Calculations on the bcc Mo(110) / C2/m CuAl(010) junction (layers listed bottom to top, 19:2 commensurate supercell, up to 0.6% strain, close-packed directions misaligned by 2° between successive crystals) with RPBE (remark: the same calculation in r2SCAN missed its lab check; an idealized interface) yield a Wad (CuAl on Mo) of 2.98 J/m2.

Calculations on the bcc W(110) / 11 atomic planes of Ta-terminated rock-salt TaN(111) / bcc W(110) junction (listed from the bottom up, matched at 6:5:6 surface cells, strained by up to 1.3%, each crystal's close-packed rows turned from the last one's by 19° then 19°) with DFT-PBEsol (remark: the same calculation in r2SCAN missed its lab check; an idealized interface) yield a Wa of the upper W/TaN interface of 5.67 J/m2.

With RPBE, we obtain for the W2N (fcc metal with ordered N in half of its octahedral holes)(001) / bcc W(110) junction (layers listed bottom to top, 3:8 commensurate supercell, up to 2.3% strain, close-packed directions misaligned by 8° between successive crystals) (remark: the same calculation in r2SCAN missed its lab check; an idealized interface; a lower structure may exist) a work of adhesion between W₂N (bottom) and W (top) of 4.32 J/m2.

With DFT-r2SCAN, we obtain for the fcc Rh(111)/bcc W(110)/fcc Rh(111) sandwich with 4 atomic layers of W (lowest layer named first, shared in-plane supercell holding 6:5:6 surface cells, peak strain 2.6%, angle between close-packed rows across the lower interface 19°, across the upper 19°, metal on the two sides in twinned orientations) (remark: this method missed its lab check; an idealized interface; it has moments that may be an artifact) an adhesion energy of the W/upper Rh interface of 5.28 J/m2.

With rev-vdW-DF2, we obtain for the bcc Mo(110) / one sheet of graphene / fcc Cu(111) junction (listed from the bottom up, matched at 7:9:9 surface cells, strained by up to 2.4%, each crystal's close-packed rows turned from the last one's by 6° then 0°, taking the sheet's zigzag rows) (remark: the same calculation in r2SCAN missed its lab check; an idealized interface) a work of adhesion (between the lower Mo and the graphene) of 1.39 J/m² and a work of adhesion (between the graphene and the upper Cu) of 0.51 J/m².

Calculations on the hcp Ru(0001) / Al2Mo-terminated R-3c Al5Mo(0001) junction (bottom-up layer order, 3:1 surface-cell ratio, up to 2.3% applied strain, close-packed rows parallel) with DFT-r2SCAN (remark: this method missed its lab check; an idealized interface) yield a Wad (Al₅Mo on Ru) of 4.75 J/m2.

Calculations on the fcc Au(111) / fcc Cu(111) junction (listed from the bottom up, matched at 3:4 surface cells, strained by up to 0.1%, each crystal's close-packed rows turned from the last one's by 30°) with DFT-r2SCAN (remark: this method missed its lab check; an idealized interface) yield a work of adhesion of Cu on Au of 2.23 J/m2.

With DFT-PBEsol, we obtain for the C40 VSi2(0001) / 7 atomic planes of N-terminated rock-salt TiN(111) / C40 VSi2(0001) junction (stack listed bottom to top, 3:7:3 surface unit cells, maximum strain 0.6%, twist between close-packed rows of successive crystals 18° then 18°) (remark: the same calculation in r2SCAN missed its lab check; an idealized interface; a lower structure may exist) a work of adhesion, TiN and upper VSi₂ of 3.35 J/m2.